DFT results

Task: estimate the HISS result for C6H10Cl4N4Sn [P-1].
Answer: computed E$_g$ (direct) 2.783 eV

Q: What does r²SCAN give for orthorhombic Co2 O1 [Pnnm, orthorhombic]?
A: The electronic DOS in a window of about ±0.4 eV centered on the Fermi energy is 0.772 states/eV per atom, the spin polarization P close to the Fermi level is -82.62 % and the highest spin moment of any atom is 2.094 μ_B.

Q: What does HSE give for orthorhombic Mn1 O8 Rh2 W1 [Cmmm, orthorhombic] ((100) biaxial strain, ε = -1.2%)?
A: The total magnetic moment per atom is 0.26 μ_B/atom.

Q: What does GGA-PBEsol give for Sr2Sc2O5 [P4/mmm] (remark: without LO-TO splitting)?
A: The highest phonon wavenumber at q = 0 (without LO–TO splitting) is 775 cm-1.

Task: estimate the DFT-LDA result for CuAsSe4 [C2/m].
Answer: computed band gap 0.00 eV

Task: estimate the MVS result for orthorhombic Mo6 Nb1 Ta5 [Immm, orthorhombic] ((100) biaxial strain, ε = -4.5%).
Answer: electronic DOS in a window of about ±0.4 eV centered on the Fermi energy 0.644 states/eV per atom

Q: What does GGA-PBEsol give for monoclinic Cr1 Fe1 O6 Sr4 [C2/m, monoclinic] (uniaxial [001] strain of +1.6%)?
A: The computed band gap is 0.00 eV.

Task: estimate the rMS-RPBEl result for orthorhombic As1 B1 Mn1 O1 [Pmc2$_1$, orthorhombic] (at 3 gigapascals).
Answer: highest spin moment of any atom 3.619 μ_B